{"compound": "ordered AgGa0.5Al0.5S2", "space_group": "I-4", "method": "DFT-r2SCAN", "highest polar longitudinal frequency [cm-1]": 464}
{"compound": "B4Cd3O12Pb3", "space_group": "P63/m", "method": "DFT-r2SCAN", "highest polar longitudinal frequency [cm-1]": 1355}
{"compound": "CsMnO4", "space_group": "Pnma", "method": "DFT-r2SCAN", "highest polar longitudinal frequency [cm-1]": 1021}
{"compound": "BeCdP4Sn2", "space_group": "I-4", "method": "DFT-r2SCAN", "highest polar longitudinal frequency [cm-1]": 528}
{"compound": "IO2", "space_group": "P21/c", "method": "r2SCAN and r2SCAN+rVV10", "highest polar longitudinal frequency [cm-1]": 828}
{"compound": "La2ZnCrO6", "space_group": "P-1", "method": "r2SCAN+U and HSE06", "highest polar longitudinal frequency [cm-1]": 713}
{"compound": "Sr2SnVO6", "space_group": "P21/c", "method": "r2SCAN+U and HSE06", "highest polar longitudinal frequency [cm-1]": 782}
{"compound": "AlCOY", "space_group": "P63mc", "method": "DFT-r2SCAN", "highest polar longitudinal frequency [cm-1]": 796}
{"compound": "B2CoO4", "space_group": "C2/c", "method": "r2SCAN+U and HSE06", "highest polar longitudinal frequency [cm-1]": 1255}
{"compound": "ordered Mg0.5Cd0.5Te0.75Se0.25", "space_group": "C2", "method": "r2SCAN and r2SCAN+rVV10", "highest polar longitudinal frequency [cm-1]": 294}
{"compound": "Ga2S2Te2Zn", "space_group": "P1", "method": "r2SCAN and r2SCAN+rVV10", "highest polar longitudinal frequency [cm-1]": 362}
{"compound": "KO2Sb", "space_group": "C2/c", "method": "DFT-r2SCAN", "highest polar longitudinal frequency [cm-1]": 657}
{"compound": "Nd3NiAlS7", "space_group": "P63", "method": "r2SCAN and HSE06", "highest polar longitudinal frequency [cm-1]": 495}
{"compound": "B2F8Mn", "space_group": "Pnma", "method": "r2SCAN+U and HSE06", "remark": "has imaginary modes", "highest polar longitudinal frequency [cm-1]": 1245}
{"compound": "O6Sb2Sr", "space_group": "P63/mcm", "method": "DFT-r2SCAN", "highest polar longitudinal frequency [cm-1]": 695}
{"compound": "corundum-type In2O3", "method": "DFT-r2SCAN", "highest polar longitudinal frequency [cm-1]": 602}
{"compound": "Bi2OSe2", "space_group": "Cmc21", "method": "r2SCAN and r2SCAN+rVV10", "highest polar longitudinal frequency [cm-1]": 483}
{"compound": "LiO2", "space_group": "Pbca", "method": "r2SCAN and HSE06", "highest polar longitudinal frequency [cm-1]": 568}
{"compound": "tetragonal NbO4Y", "method": "DFT-r2SCAN", "highest polar longitudinal frequency [cm-1]": 831}
{"compound": "BiInSe3", "space_group": "Cmc21", "method": "r2SCAN and r2SCAN+rVV10", "highest polar longitudinal frequency [cm-1]": 203}
{"compound": "PuF3", "space_group": "P63/mmc", "method": "r2SCAN and HSE06", "highest polar longitudinal frequency [cm-1]": 458}
{"compound": "BiCu2LaO2S2", "space_group": "P4mm", "method": "DFT-r2SCAN", "highest polar longitudinal frequency [cm-1]": 532}
{"compound": "AgCdCuSe4Si", "space_group": "I-4", "method": "DFT-r2SCAN", "highest polar longitudinal frequency [cm-1]": 414}
{"compound": "NbVO4", "space_group": "P2/c", "method": "r2SCAN+U and HSE06", "highest polar longitudinal frequency [cm-1]": 847}